## TiN
PW91 results
remark: without LO-TO splitting
highest optical phonon frequency at Γ: 506 cm⁻¹

## Sr3HfF10 [Pmmm]
DFT-PBE results
density: 5.376 g/cm³
average nearest-neighbor distance ⟨d_NN⟩: 2.329 angstrom
unit-cell edge length a: 3.823 angstrom
lattice parameter b: 6.698 angstrom
lattice constant c: 7.616 angstrom
average Sr-site bond length (first coordination sphere): 2.699 angstrom

## Al3Ta3N8 [Pm], +0.75% biaxial strain in the (001) plane
DFT-PBEsol results
V/N: 13.4 A^3/atom

## Mo3AlC2 MAX phase
DFT-PBE results
mean density of states in a window of roughly ±0.4 eV centred on E_F: 0.703 states/eV per atom